DFT results

Q: What does HSE06 hybrid DFT give for a neutral Rb vacancy defect (v_{Rb}) (next to 4 S and 2 Se) in Rb3TaS2Se2 (Fmm2) (32-atom cell) (remark: doubtful: the run may have ended in a false, metastable or unconverged electronic or spin state)?
A: The theoretical widest gap in the density of states around EF is 3.174 eV and the theoretical energy gap between occupied and unoccupied states is 0.000 eV.

Q: What does HSE06 hybrid DFT give for Ni incorporated on the Hf sublattice (Ni_{Hf}) in HfS3 (P2_1/m) (1 in 8)?
A: The theoretical energy gap between occupied and unoccupied states is 0.880 eV.

Task: estimate the HSE06 hybrid DFT result for the (010) face of Ge3SSeTe (Cm) (5.9 Å film).
Answer: ionization potential 4.9 eV

Task: estimate the DFT (PBEsol) result for the (110) face of MgAuIn (F-43m) (9.1 Å film).
Answer: density of electronic states g(E) within roughly 0.2 eV on either side of the Fermi level 0.392 states/eV per atom